r²SCAN predicts that Sc₁₄ZrIn (Amm2, orthorhombic) has a magnetic moment of 0.07 μB/atom.
r²SCAN gives Ti₂NiZn (P4/mmm, tetragonal) a magnetic moment of 0.00 μB/atom.
r²SCAN predicts that La4Sn2O (I4/mmm) has a magnetic moment of 0.22 μB/atom.
r²SCAN predicts that Fe2WAl (Fm-3m) has a magnetic moment of 0.00 μB/atom.
r²SCAN gives breathing pyrochlore CuGaCr₄S₈ a magnetic moment of 0.00 μB/atom.
r²SCAN gives La5In2Ga (Pbam) a magnetic moment of 0.00 μB/atom.
r²SCAN+rVV10 predicts that CsAg₂TiCl₈ (P1̄, triclinic) has a magnetic moment of 0.00 μB/atom.
r²SCAN+U predicts that Cs₃SrPu₂Cl₉ (P3̄m1, trigonal) has a magnetic moment of 0.80 μB/atom.
r²SCAN predicts that Cs₂ScW₃O₁₂ (R3̄m, rhombohedral) has a magnetic moment of 0.06 μB/atom.
r²SCAN+rVV10 gives K₂PaSb₂Se₆ (C2/m, monoclinic) a magnetic moment of 0.00 μB/atom.
r²SCAN gives K2AcRhO5 (Immm) a magnetic moment of 0.00 μB/atom.
r²SCAN predicts that SrIr₃Cu₂ (P6/mmm, hexagonal) has a magnetic moment of 0.00 μB/atom.